We ran PBEsol on the (001) surface of MoCo2B4 (space group Immm) (6.2 Å film) and found that its density of states within about 0.2 eV of the Fermi level is 0.617 states/eV per atom.

When a (110) film of FeRh (about 11 Å thick, with Mg for the outermost Fe) is calculated with PBEsol, the density of states within about 0.2 eV of the Fermi level is 0.644 states/eV per atom, the spin polarisation near the Fermi level is -35.04 % and the largest spin moment on one atom is 3.235 μB.

When Cr2SbBr2I (space group Pmm2) is calculated with r2SCAN (remark: doubtful), the density of states within about 0.2 eV of the Fermi level is 0.370 states/eV per atom.

When the NiAgCu2(100) surface (space group I-4m2) (7.4 Å slab) is calculated with r2SCAN+rVV10, the density of states within about 0.2 eV of the Fermi level is 0.560 states/eV per atom.